Compound & Case & Method & Remark & Result \\
\hline
RuO$_4$ adsorbed on bare α-quartz SiO$_2$(0001) with siloxane-bridge termination & undissociated, 0.70 molecules/nm² & RPBE-D3//r2SCAN+rVV10 & not checked against measurements & binding energy to the surface (negative if bound) -0.36 eV \\
tetragonal (P42/nmc) ZrO$_2$ co-doped with 3.12 at.% Sc and 3.12 at.% Ta (cation basis) & stress-free, Zr$_{30}$ScTaO$_{64}$ SQS supercell, one configuration & r2SCAN+rVV10 & not checked against measurements & pseudocubic short-axis length 5.076 Å; middle pseudocubic lattice parameter 5.077 Å; largest of the three pseudocubic cell lengths 5.200 Å \\